Relaxed structures from a DFT study of randomly placed Ta atoms on Mo sites in Mo (Im-3m); 12.0 per 100 lattice sites

They can include metastable forms, forms that only their symmetry keeps from distorting, and reference structures, such as a clean host or a free molecule. Many lattices were held, and may come from another functional. Learned potentials proposed many of the starting structures, and made any amorphous part.

A periodic cell (176 Mo and 24 Ta atoms), relaxed in PBEsol with the lattice free:
200
Lattice="-3.129 -6.2738 -12.5465 3.1385 -12.5447 6.2697 -14.1353 -1.564 4.7165" pbc="T T T"
Mo -4.705 -7.841 -10.982
Mo -6.273 -9.398 -9.399
Mo -3.152 -9.422 -9.418
Mo -6.285 -6.268 -9.402
Mo -3.166 -6.277 -9.406
Ta -1.579 -14.126 -7.861
Mo -1.565 -10.968 -7.85
Ta -1.584 -7.858 -7.864
Mo -7.813 -10.966 -7.836
Mo -4.7 -10.97 -7.835
Mo -14.098 -7.854 -7.834
Mo -10.983 -7.811 -7.842
Mo -7.832 -7.822 -7.847
Mo -4.708 -7.839 -7.85
Mo -4.712 -4.71 -7.837
Mo -6.277 -15.686 -6.262
Ta -12.57 -12.54 -6.264
Mo -9.418 -12.544 -6.264
Mo -6.281 -12.533 -6.253
Mo -3.141 -12.528 -6.253
Mo -15.689 -9.408 -6.269
Mo -12.545 -9.405 -6.268
Ta -9.408 -9.397 -6.27
Mo -6.279 -9.405 -6.267
Mo -3.162 -9.416 -6.268
Mo -12.551 -6.27 -6.26
Mo -9.418 -6.269 -6.271
Mo -6.285 -6.267 -6.275
Mo -3.155 -6.262 -6.26
Mo -3.146 -15.705 -6.247
Mo -7.796 -17.258 -4.688
Mo -4.681 -17.252 -4.697
Mo -1.562 -17.255 -4.693
Mo -14.132 -14.109 -4.681
Mo -10.989 -14.093 -4.68
Mo -7.82 -14.088 -4.695
Mo -4.705 -14.113 -4.698
Mo -1.58 -14.133 -4.703
Mo -14.138 -10.972 -4.705
Mo -10.984 -10.964 -4.669
Mo -7.828 -10.978 -4.688
Mo -4.705 -10.976 -4.702
Mo -1.588 -10.962 -4.701
Mo -4.719 -7.853 -4.719
Mo -1.565 -7.853 -4.713
Mo -14.109 -7.831 -4.701
Mo -10.986 -7.824 -4.697
Mo -7.837 -7.834 -4.691
Mo -7.836 -4.714 -4.714
Mo -4.716 -4.703 -4.719
Mo -1.569 -4.678 -4.711
Mo -9.404 -18.822 -3.125
Mo -6.267 -18.817 -3.136
Mo -12.545 -15.685 -3.131
Ta -9.405 -15.672 -3.126
Mo -6.266 -15.678 -3.129
Mo -3.143 -15.685 -3.128
Mo -0.012 -15.68 -3.12
Mo -12.536 -12.532 -3.146
Mo -9.407 -12.537 -3.114
Mo -6.277 -12.54 -3.134
Mo -3.151 -12.543 -3.126
Ta 0.004 -12.549 -3.132
Mo -12.549 -9.403 -3.134
Mo -9.412 -9.404 -3.135
Mo -6.279 -9.412 -3.13
Mo -3.151 -9.412 -3.142
Mo -0.022 -9.423 -3.129
Mo -15.707 -6.265 -3.144
Mo -12.539 -6.252 -3.139
Mo -9.415 -6.272 -3.129
Mo -6.288 -6.274 -3.141
Ta -3.153 -6.279 -3.133
Mo -6.286 -3.134 -3.135
Mo -3.15 -3.148 -3.145
Mo -14.142 -17.239 -1.55
Mo -4.695 -17.244 -1.571
Mo -7.832 -14.097 -1.554
Mo -4.707 -14.116 -1.576
Mo -1.586 -14.141 -1.568
Mo -14.133 -10.976 -1.559
Mo -10.964 -10.981 -1.563
Mo -7.84 -10.973 -1.564
Mo -4.714 -10.986 -1.574
Mo -1.596 -10.967 -1.571
Mo -4.734 -7.865 -1.571
Mo -1.559 -7.855 -1.564
Ta -14.125 -7.795 -1.564
Mo -10.97 -7.832 -1.583
Mo -7.852 -7.846 -1.571
Mo -14.137 -4.691 -1.553
Mo -10.998 -4.713 -1.555
Mo -7.845 -4.727 -1.566
Mo -4.732 -4.688 -1.572
Mo -1.55 -4.681 -1.566
Ta -1.566 -1.565 -1.566
Mo -10.965 -17.236 -1.538
Mo -7.819 -17.248 -1.548
Ta -14.111 -14.089 -1.53
Mo -10.982 -14.094 -1.546
Ta -12.556 -18.815 0.001
Mo -12.529 -15.692 0.021
Mo -9.403 -15.675 0.007
Mo -6.268 -15.678 0
Mo -3.138 -15.69 -0.006
Mo -0.01 -15.679 -0.001
Ta -0.005 -12.552 -0.006
Mo -12.529 -12.526 -0.004
Mo -9.405 -12.542 0.011
Mo -6.287 -12.54 -0.01
Mo -3.154 -12.548 0.007
Ta -12.529 -9.409 0.025
Mo -9.399 -9.409 -0.007
Mo -6.281 -9.413 0.001
Mo -3.152 -9.41 -0.007
Mo -0.012 -9.415 0.013
Mo -9.417 -6.269 0.004
Mo -6.287 -6.271 -0.007
Ta -3.149 -6.274 -0.004
Mo -0.024 -6.263 0.005
Mo -12.545 -6.249 0.013
Mo -0.002 -3.152 0.011
Mo -9.418 -3.134 0.006
Mo -6.285 -3.135 0.006
Mo -3.159 -3.139 0.017
Mo -0.013 -0.018 0.01
Mo -4.711 -14.112 1.544
Mo -4.718 -10.968 1.549
Mo -7.843 -7.864 1.541
Mo -7.852 -4.685 1.543
Mo -7.858 -17.254 1.567
Mo -10.981 -17.232 1.594
Mo -10.981 -14.118 1.573
Mo -7.861 -14.103 1.561
Mo -1.565 -14.135 1.569
Mo 1.59 -14.119 1.58
Mo -10.961 -10.997 1.58
Mo -7.837 -10.983 1.559
Mo -1.573 -10.962 1.565
Mo 1.573 -10.984 1.588
Mo -4.71 -7.858 1.568
Mo -14.157 -7.816 1.577
Mo -10.977 -7.822 1.557
Mo -1.563 -7.843 1.578
Mo -14.125 -4.702 1.574
Mo -11.003 -4.69 1.563
Mo -4.705 -4.678 1.571
Mo -1.554 -4.692 1.581
Mo -7.833 -1.576 1.591
Mo -4.711 -1.558 1.578
Mo -9.412 -15.678 3.14
Ta -6.282 -15.689 3.136
Mo -9.399 -12.557 3.132
Mo -12.547 -12.537 3.139
Mo -6.276 -12.544 3.129
Ta -3.141 -12.545 3.142
Mo -0.013 -12.542 3.127
Ta -12.574 -9.383 3.132
Mo -9.407 -9.408 3.129
Mo -6.279 -9.405 3.135
Mo -3.153 -9.424 3.126
Mo -0.014 -9.423 3.124
Mo -12.552 -6.259 3.15
Ta -9.417 -6.265 3.146
Ta -6.286 -6.269 3.131
Mo -3.16 -6.264 3.133
Mo -0.013 -6.253 3.116
Mo -12.559 -3.135 3.139
Mo -9.421 -3.131 3.142
Mo -6.28 -3.128 3.138
Mo -12.534 -15.7 3.159
Mo -10.997 -14.121 4.705
Mo -7.871 -14.124 4.707
Mo -4.695 -14.132 4.719
Mo -1.554 -14.116 4.722
Ta -10.98 -11 4.725
Mo -7.868 -10.987 4.678
Mo -4.703 -10.969 4.691
Mo -1.559 -10.966 4.717
Mo 1.575 -10.983 4.713
Mo -7.844 -7.858 4.707
Mo -11.015 -7.849 4.726
Mo -4.683 -7.834 4.71
Ta -1.571 -7.834 4.712
Mo -11.026 -4.682 4.706
Mo -7.856 -4.669 4.712
Mo -9.417 -15.685 6.273
Mo -9.412 -12.56 6.292
Mo -3.142 -12.552 6.279
Ta -6.277 -12.548 6.277
Mo -0.021 -12.542 6.289
Mo -12.566 -9.396 6.282
Mo -9.41 -9.399 6.285
Ta -6.276 -9.415 6.281
Mo -12.57 -6.263 6.283
Mo -10.994 -14.12 7.829
Mo -11.011 -10.983 7.828
Mo -7.871 -10.978 7.847
Mo -7.845 -14.138 7.85
Ta -9.421 -12.548 9.422

A periodic cell (176 Mo and 24 Ta atoms), relaxed in PBEsol with the lattice free:
200
Lattice="0.0093 -6.2813 -12.5618 -12.561 -6.2701 3.1443 -6.2677 12.5291 -6.2595" pbc="T T T"
Ta -7.826 4.69 -17.258
Mo -12.554 -0.017 -15.655
Mo -9.398 -0.009 -15.673
Mo -6.265 -0.012 -15.685
Mo -12.538 3.103 -15.674
Mo -9.409 3.111 -15.673
Mo -6.253 3.109 -15.681
Mo -6.247 6.264 -15.678
Mo -17.26 -1.578 -14.123
Mo -14.106 -1.578 -14.121
Mo -10.975 -1.588 -14.109
Mo -7.842 -1.57 -14.113
Mo -4.688 -1.566 -14.122
Mo -17.256 1.54 -14.092
Mo -14.102 1.536 -14.095
Mo -10.981 1.539 -14.117
Mo -7.825 1.533 -14.12
Mo -4.706 1.545 -14.114
Mo -10.986 4.684 -14.119
Mo -7.83 4.676 -14.133
Ta -6.27 -6.282 -12.552
Ta -15.684 -3.151 -12.552
Mo -12.551 -3.147 -12.554
Mo -9.42 -3.143 -12.555
Mo -6.266 -3.144 -12.576
Mo -3.119 -3.144 -12.569
Mo -9.403 -0.016 -12.55
Mo -6.265 -0.009 -12.559
Mo -3.142 -0.034 -12.569
Mo -12.562 -6.27 -12.541
Mo -9.404 -6.268 -12.545
Mo -15.677 -0.019 -12.544
Mo -12.545 -0.02 -12.541
Mo -15.679 3.115 -12.532
Mo -12.545 3.106 -12.545
Ta -9.409 3.114 -12.545
Mo -6.274 3.12 -12.538
Mo -9.394 6.24 -12.525
Ta -6.258 6.255 -12.542
Mo -14.131 -7.856 -10.983
Mo -4.683 -7.859 -10.981
Mo -11.009 -7.834 -10.974
Mo -7.826 -7.847 -10.96
Mo -14.114 -4.729 -10.977
Mo -10.998 -4.718 -10.992
Mo -7.863 -4.719 -11.003
Mo -4.677 -4.714 -10.989
Mo -1.55 -4.712 -11.002
Mo -17.246 -1.584 -10.971
Mo -14.104 -1.567 -10.972
Mo -10.989 -1.576 -10.99
Mo -7.848 -1.556 -11.016
Mo -4.693 -1.564 -11.013
Mo -1.559 -1.584 -10.996
Mo -10.988 1.536 -10.963
Mo -7.83 1.548 -10.968
Mo -17.232 1.558 -10.973
Mo -14.112 1.553 -10.975
Mo -4.704 1.557 -10.985
Mo -14.121 4.677 -10.972
Mo -10.987 4.687 -10.97
Mo -7.832 4.687 -10.958
Mo -4.691 4.683 -10.961
Mo -7.837 7.834 -10.953
Mo -3.113 -3.157 -9.454
Ta -6.301 -3.146 -9.46
Mo -12.557 -9.416 -9.411
Ta -9.412 -9.418 -9.406
Mo -12.551 -6.297 -9.425
Mo -9.419 -6.279 -9.404
Mo -6.279 -6.304 -9.424
Mo -3.127 -6.284 -9.423
Mo -15.709 -3.155 -9.423
Mo -12.528 -3.15 -9.429
Ta -9.412 -3.144 -9.42
Mo -15.694 -0.005 -9.411
Mo -12.543 -0.007 -9.418
Mo -9.415 -0.011 -9.415
Mo -6.282 0.012 -9.434
Mo -3.13 0.004 -9.43
Mo -18.799 3.11 -9.385
Mo -15.689 3.106 -9.406
Mo -12.548 3.093 -9.425
Mo -9.39 3.108 -9.419
Mo -6.269 3.132 -9.403
Mo -3.155 3.134 -9.385
Mo -12.548 6.256 -9.423
Mo -9.39 6.268 -9.406
Mo -6.258 6.258 -9.404
Mo -6.27 9.394 -9.398
Mo -1.557 -4.704 -7.858
Mo -7.851 -1.557 -7.851
Ta -4.654 -1.574 -7.857
Mo -7.853 1.585 -7.854
Mo -4.697 1.585 -7.856
Mo -7.838 -7.851 -7.826
Mo -10.988 -7.844 -7.831
Ta -14.124 -4.716 -7.835
Mo -10.989 -4.727 -7.834
Mo -7.846 -4.741 -7.833
Ta -4.686 -4.73 -7.83
Ta -14.123 -1.582 -7.833
Mo -10.998 -1.571 -7.836
Ta -1.54 -1.573 -7.846
Mo -14.118 1.546 -7.833
Mo -10.977 1.543 -7.832
Mo -17.254 1.563 -7.818
Mo -17.257 4.684 -7.824
Ta -14.126 4.67 -7.831
Ta -10.991 4.669 -7.842
Mo -7.818 4.691 -7.846
Mo -4.697 4.701 -7.835
Mo -10.952 7.83 -7.828
Mo -7.807 7.842 -7.84
Mo -12.535 -9.419 -6.288
Mo -12.514 -6.281 -6.273
Mo -9.405 -6.285 -6.273
Mo -6.29 -6.304 -6.276
Mo -9.434 -3.158 -6.286
Mo -6.276 -3.153 -6.266
Mo -12.539 -0.014 -6.259
Mo -9.426 -0.002 -6.288
Ta -6.274 0.041 -6.283
Mo -12.57 3.082 -6.25
Mo -9.394 3.108 -6.268
Mo -6.259 3.146 -6.276
Mo -3.131 3.139 -6.266
Ta -9.367 6.292 -6.258
Mo -6.254 6.268 -6.265
Mo -9.407 9.398 -6.267
Mo -6.253 9.392 -6.277
Mo -12.545 -3.146 -6.248
Mo -3.102 -3.149 -6.243
Mo -15.692 -0.003 -6.248
Mo -3.124 0.022 -6.249
Mo -15.712 3.109 -6.249
Mo -15.706 6.246 -6.247
Mo -12.557 6.279 -6.24
Mo -10.978 -7.849 -4.706
Mo -14.116 -4.703 -4.685
Mo -10.989 -4.73 -4.713
Mo -7.839 -4.739 -4.722
Mo -4.685 -4.723 -4.71
Mo -14.133 -1.571 -4.692
Mo -11.005 -1.575 -4.71
Ta -7.863 -1.561 -4.724
Mo -4.677 -1.572 -4.699
Mo -1.553 -1.571 -4.701
Mo -17.251 1.557 -4.692
Mo -14.128 1.556 -4.693
Mo -11 1.551 -4.697
Mo -7.867 1.57 -4.709
Mo -4.677 1.578 -4.707
Mo -1.569 1.56 -4.698
Mo -17.258 4.679 -4.691
Mo -14.134 4.685 -4.686
Ta -11 4.676 -4.672
Mo -7.833 4.706 -4.693
Mo -4.687 4.712 -4.711
Mo -14.101 7.8 -4.669
Mo -10.983 7.837 -4.676
Mo -4.705 7.823 -4.709
Mo -7.825 7.85 -4.683
Mo -12.546 -6.27 -3.117
Mo -9.429 -6.291 -3.149
Ta -9.418 -3.177 -3.127
Ta -6.249 -3.16 -3.11
Mo -12.579 -3.147 -3.131
Mo -3.126 -3.13 -3.132
Mo -15.698 -0.012 -3.121
Mo -12.584 0.005 -3.135
Mo -9.437 0.019 -3.138
Mo -6.264 0.006 -3.123
Mo -3.116 -0.003 -3.133
Mo -15.691 3.12 -3.123
Mo -12.565 3.116 -3.108
Mo -9.41 3.124 -3.111
Ta -6.277 3.144 -3.139
Mo -3.142 3.126 -3.135
Mo -15.688 6.252 -3.116
Mo -3.139 6.263 -3.129
Mo -11.018 -4.728 -1.562
Mo -14.142 -1.579 -1.558
Mo -7.851 -1.554 -1.559
Mo -4.674 -1.565 -1.559
Mo -1.556 -1.561 -1.574
Ta -11.038 -1.538 -1.558
Mo -14.117 1.553 -1.57
Mo -10.993 1.571 -1.56
Mo -7.871 1.583 -1.569
Mo -4.686 1.574 -1.568
Mo -1.567 1.572 -1.574
Mo -7.836 -4.75 -1.548
Mo -12.558 -6.277 0.009
Ta -9.409 -3.156 0.03
Mo -12.581 -3.147 0.024
Mo -6.269 -3.128 0.019
Mo -3.149 0.015 -0.012
Mo -11.01 -4.733 1.584
Mo -12.551 -6.259 3.133

A periodic cell (176 Mo and 24 Ta atoms), relaxed in PBEsol with the lattice free:
200
Lattice="0.0011 12.5467 6.2748 0.0015 6.2708 -12.5444 -15.7039 -0.0018 0.0009" pbc="T T T"
Mo -3.121 6.283 -12.525
Mo -10.994 7.846 -10.972
Ta -7.883 7.794 -10.981
Mo -4.69 7.824 -10.975
Mo -1.575 7.844 -10.978
Ta -14.157 7.856 -10.962
Mo -9.425 6.244 -9.403
Mo -6.268 6.245 -9.387
Mo -12.572 6.26 -9.406
Mo -3.137 6.267 -9.402
Mo -0.019 6.269 -9.4
Mo -12.573 9.424 -9.406
Mo -9.431 9.413 -9.407
Ta -6.272 9.398 -9.409
Mo -3.12 9.389 -9.42
Mo -0.013 9.42 -9.399
Mo -1.58 4.713 -7.851
Mo -10.997 10.94 -7.853
Mo -14.143 10.954 -7.854
Mo -14.129 4.712 -7.838
Mo -10.992 4.704 -7.835
Mo -7.845 4.692 -7.834
Mo -4.713 4.707 -7.842
Mo -14.13 7.834 -7.832
Ta -10.997 7.829 -7.831
Mo -7.862 7.82 -7.824
Mo -4.699 7.827 -7.827
Mo -1.565 7.839 -7.848
Mo -7.845 10.978 -7.809
Ta -4.682 10.983 -7.813
Mo -1.56 10.966 -7.84
Mo -14.126 14.104 -7.849
Mo -10.984 14.121 -7.847
Ta -7.834 14.131 -7.825
Mo -4.713 14.105 -7.838
Ta -1.561 14.079 -7.834
Ta -15.699 3.135 -6.265
Mo -12.569 3.142 -6.251
Mo -9.414 3.144 -6.256
Mo -3.13 3.144 -6.281
Mo -6.289 3.155 -6.283
Mo -15.692 6.264 -6.281
Mo -12.564 6.266 -6.255
Mo -9.408 6.262 -6.256
Mo -6.284 6.271 -6.269
Mo -3.156 6.269 -6.289
Mo -15.688 9.405 -6.279
Mo -12.566 9.403 -6.254
Mo -6.289 9.394 -6.256
Mo -3.133 9.41 -6.271
Mo -15.7 12.511 -6.263
Ta -12.563 12.506 -6.309
Mo -9.415 12.526 -6.273
Mo -12.555 15.69 -6.293
Mo -9.411 15.701 -6.266
Mo 0.001 15.696 -6.269
Mo -9.413 9.402 -6.25
Mo -6.275 12.537 -6.232
Mo -3.134 12.542 -6.239
Mo -6.279 15.676 -6.236
Ta -3.139 15.682 -6.219
Mo -14.11 4.71 -4.692
Mo -10.988 4.699 -4.696
Mo -7.862 4.712 -4.715
Mo -4.733 4.695 -4.725
Mo -1.563 4.704 -4.703
Mo -14.124 7.837 -4.698
Mo -10.991 7.832 -4.702
Mo -7.854 7.841 -4.7
Mo -4.721 7.844 -4.71
Ta -1.547 7.86 -4.728
Mo -14.139 10.959 -4.695
Mo -10.975 10.954 -4.695
Mo -7.846 10.967 -4.683
Mo -4.715 10.98 -4.698
Mo -1.571 10.975 -4.694
Ta -14.143 14.123 -4.686
Ta -10.978 14.119 -4.679
Mo -7.842 14.106 -4.698
Mo -4.718 14.1 -4.669
Mo -1.562 14.101 -4.681
Mo -14.14 17.246 -4.688
Mo -10.979 17.24 -4.7
Mo -7.85 17.236 -4.687
Mo -4.719 17.249 -4.673
Mo -1.564 17.266 -4.68
Mo -6.301 6.272 -3.152
Mo -15.695 3.13 -3.133
Mo -12.561 3.141 -3.136
Mo -9.436 3.139 -3.141
Mo -6.297 3.146 -3.136
Mo -3.124 3.143 -3.125
Ta -3.142 6.24 -3.141
Mo -15.687 6.267 -3.121
Mo -12.561 6.268 -3.13
Mo -9.427 6.269 -3.133
Mo -15.676 9.421 -3.129
Mo -12.557 9.39 -3.128
Mo -9.427 9.401 -3.132
Mo -6.307 9.427 -3.144
Mo -3.139 9.429 -3.128
Mo -12.574 12.508 -3.121
Mo -9.389 12.522 -3.125
Mo -6.267 12.548 -3.125
Mo -0.019 12.537 -3.116
Mo -3.139 12.553 -3.124
Mo -12.567 15.707 -3.115
Mo -9.394 15.694 -3.124
Mo -6.277 15.674 -3.12
Mo -3.144 15.685 -3.119
Mo -0.009 15.692 -3.114
Mo -14.145 1.585 -1.579
Mo -10.994 1.579 -1.591
Mo -7.883 1.574 -1.575
Mo -4.688 1.573 -1.579
Mo -1.563 1.572 -1.564
Mo -14.129 4.714 -1.571
Mo -10.998 4.705 -1.573
Mo -7.874 4.718 -1.599
Mo -4.711 4.705 -1.568
Mo -1.552 4.681 -1.551
Mo -14.121 7.839 -1.572
Mo -10.994 7.837 -1.575
Mo -7.87 7.844 -1.569
Ta -4.754 7.843 -1.563
Mo -1.55 7.839 -1.571
Mo -14.131 10.963 -1.567
Mo -10.992 10.968 -1.56
Mo -7.855 10.974 -1.569
Mo -4.717 10.992 -1.581
Mo -1.552 10.995 -1.575
Mo -14.126 14.1 -1.562
Ta -10.984 14.113 -1.553
Mo -7.844 14.108 -1.57
Mo -4.711 14.119 -1.567
Mo -1.578 14.108 -1.566
Mo -6.286 -0.002 0.001
Mo -0.006 0.005 -0.009
Mo -12.56 3.148 -0.015
Mo -9.434 3.142 -0.025
Mo -3.134 3.134 -0.002
Ta -6.268 3.157 -0.015
Mo -0.017 3.155 -0.011
Mo -15.695 6.271 0.001
Mo -12.568 6.274 -0.008
Mo -9.433 6.276 -0.011
Mo -6.298 6.273 0.003
Mo -3.129 6.268 0.009
Mo -15.694 9.41 -0.004
Mo -12.556 9.404 -0.006
Mo -9.423 9.409 -0.006
Mo -6.298 9.415 0.005
Ta -3.129 9.426 0.022
Mo -15.695 12.55 0.003
Mo -12.566 12.531 0.018
Mo -9.418 12.533 0.014
Mo -6.29 12.543 -0.015
Mo -3.124 12.542 -0.01
Mo -11.016 4.706 1.544
Mo -7.868 4.709 1.544
Mo -14.116 7.832 1.544
Mo -11.001 7.852 1.545
Mo -14.111 10.984 1.55
Ta -4.695 14.134 1.543
Mo -14.138 4.712 1.562
Mo -4.682 4.728 1.576
Mo -1.563 4.701 1.565
Mo -4.722 7.837 1.574
Mo -1.564 7.822 1.57
Mo -7.847 7.855 1.559
Mo -10.994 10.976 1.569
Mo -7.878 10.97 1.551
Mo -4.716 10.983 1.571
Mo -1.552 11 1.563
Mo -14.122 14.105 1.583
Mo -10.991 14.111 1.571
Mo -7.862 14.128 1.557
Mo -1.57 14.108 1.588
Mo -15.69 6.262 3.119
Mo -12.564 6.276 3.116
Ta -9.44 6.262 3.108
Mo -6.28 6.279 3.128
Mo -3.131 6.261 3.122
Ta -15.671 9.423 3.117
Mo -12.558 9.413 3.119
Mo -9.44 9.417 3.125
Mo -6.286 9.414 3.124
Mo -3.13 9.408 3.135
Mo -12.561 12.551 3.131
Mo -9.435 12.55 3.134
Ta -6.321 12.55 3.125
Mo -3.123 12.563 3.143
Mo 0.003 12.551 3.135
Mo -14.12 10.984 4.697
Mo -10.981 10.977 4.688
Mo -7.87 10.971 4.716
Ta -4.715 10.982 4.722
Mo -1.562 11 4.713
Ta -12.552 12.533 6.252
Mo -9.442 12.535 6.262
